First-principles data

(0001) surface of β-Si₃N₄ bearing 6.0 NH₂ and 6.0 NH per square nanometer, band of the N-H stretch of weakly hydrogen-bonded NH bonded to two Si (2 modes per cell) at the reacting site before the step N-H* + Si(nPr)Cl3 → N-Si(nPr)Cl2* + HCl, 1.5 nm² supercell by rev-vdW-DF2 (remark: not checked against measurements) -> infrared intensity (per cell, field normal to the surface) 25 km/mol
otherwise H-covered Si(001)-2×1, band of the scissor of SiH2 bonded to Cl and Ge (one mode per cell) at the reacting site after the step SiH2Cl2(g) → SiH2Cl* + Cl* (at the two atoms of one dimer (bare Si and bare Ge)), 2.4 nm² cell by rev-vdW-DF2 (remark: not checked against measurements; the product may have lower forms) -> infrared intensity (per cell, field normal to the surface) 1.3 km/mol
α-cristobalite SiO₂(101) with a single-silanol density of 4.9 nm⁻², band of the antisymmetric deformation of CH3 bonded to O (6 modes per cell) at the reacting site after the step O-H* + Hf(OMe)4 → O-Hf(OMe)3* + MeOH, 1.6 nm² supercell by rev-vdW-DF2 (remark: not checked against measurements; the product may have lower forms) -> infrared intensity (per cell, field normal to the surface) 8.5 km/mol
otherwise hydrogen-covered germanium (110) face, band of the antisymmetric Si-H stretch of SiH3 bonded to Ge (one mode per cell) at the reacting site before the step SiH3* → SiH* + H2(g) (at two bonded surface atoms (Ge-SiH3 and Ge-H)), 1.4 nm² supercell by r2SCAN+rVV10 (remark: not checked against measurements; this method's intensities are noisy on Si and Ge, and weak ones by twofold or more) -> infrared intensity (per cell, field normal to the surface) 0.0 km/mol
hydroxylated monoclinic HfO2(-111), with 2.3 terminal OH and 2.3 bridging OH per nm², band of the Hf-Cl stretch of Cl bonded to Hf (one mode per cell) at the reacting site after the step O-H* + O-HfCl3* → (O)2HfCl2* + HCl (earlier: HfCl4 binds at O-H and loses Cl as HCl), 1.3 nm² cell by r2SCAN+rVV10 (remark: not checked against measurements; the product may have lower forms) -> infrared intensity (per cell, field normal to the surface) 12 km/mol
bare Ru(0001), band of the symmetric Si-C stretch of CH3 bonded to Ru and Si (mixed with the skeletal bend at Ru bonded to C, 9 Ru and Si; one mode per cell) at the reacting site before the step Cl* + SiMe3* → SiMe3Cl (earlier: SiMe3Cl dissociates at its bond to Cl), 1.0 nm² cell by rev-vdW-DF2 (remark: not checked against measurements) -> infrared intensity (per cell, field normal to the surface) 0.7 km/mol
hydroxyl-covered (0001) face of alpha-Al₂O₃ with 15.3 bridged OH groups/nm², band of the O-H stretch of hydrogen-bonded OH bonded to two Al (the higher in wavenumber of 2 such; one mode per cell) at the reacting site after the step O-H* + Hf(OMe)4 → O-Hf(OMe)3* + MeOH, 1.4 nm² supercell by DFT (PBEsol) (remark: not checked against measurements; the product may have lower forms) -> infrared intensity (per cell, field normal to the surface) 330 km/mol
AlN(101̄0) with 1 ML NH₂ atop surface Al and 1 ML H atop surface N (one per site), band of the antisymmetric N-H stretch of weakly hydrogen-bonded NH2 bonded to Al and Mo (one mode per cell) at the reacting site after the step N-H* + MoO2Cl2 → N-MoO2Cl* + HCl, 0.9 nm² supercell by r2SCAN+rVV10 (remark: not checked against measurements; the product may have lower forms) -> infrared intensity (per cell, field normal to the surface) 1.1 km/mol